Computed values

amorphous InGaZnO₄, O atom (bonded to 2 Ga and 1 Zn; 3.43 Å from the defect) at interstitial H (charge +1; as a hydroxyl; nearest metals Ga at 2.5 Å, Zn at 2.5 Å, Zn at 2.7 Å, Ga at 2.7 Å and Ga at 2.8 Å) by r2SCAN meta-GGA (remark: not checked against measurements; a learned potential made the glass; includes a lasting rearrangement of the glass; without the cell's charged background, about 0.2 eV higher per unit of positive charge; with the core hole its sign may differ) -> initial-state ΔBE(O 1s) vs. the O mean in the defect-free film 0.41 eV, initial-state oxygen 1s core-electron binding energy minus that of the same atom without the defect 0.04 eV